LuN (space group No. 225) / G₀W₀@r2SCAN, before the exciton / theoretical band gap by G0W0, before the exciton: 0.79 eV